Calculated properties

compound & symmetry & system & theory & remark & density of states within about 0.2 eV of the Fermi energy [states/eV per atom] \\
\hline
TaPd2 & Immm & (100) surface, 5.7 Å film & mBEEF & - & 1.183 \\
Pd$_{5}$SnTe$_{2}$ & I4/mmm & free-standing 2D crystal, thickness of 2 layers & rVV10 & - & 0.442 \\
In$_{2}$Au$_{2}$Sn & P2$_{1}$/m & (010) surface plane, 9.4 Å thick film & DFT (PBEsol) & doubtful & 0.475 \\
Pt$_{2}$AuZn$_{3}$ & P4/mmm & (110) surface plane, 8.0 Å thick film & r²SCAN+SOC & doubtful & 0.355 \\